S substituting for Si at the (114)[1-10] symmetric tilt grain boundary in C11b WSi2, most stable site, one solute atom per 0.82 nm² by DFT-r2SCAN => solute-to-nearest-W distance for the S solute 2.30 Å, solute-to-nearest-Si distance for the S solute 2.41 Å, S solute charge from Bader analysis -0.99 e, Voronoi volume of the S solute 15.1 Å^3
S substituting for Si at the coincidence interface of tetragonal WSi2(110) with N-terminated TiN(111), most stable site, one solute atom per 0.71 nm², matched at 4:9 surface cells, rotated by 0.2°, TiN strained by 1.2% and 0.4% by DFT-r2SCAN (remark: an idealized interface, with no sites tried inside the TiN) => solute-to-nearest-W distance for the S solute 2.54 Å, solute-to-nearest-Si distance for the S solute 2.60 Å, S solute charge from Bader analysis -0.83 e, Voronoi volume of the S solute 16.5 Å^3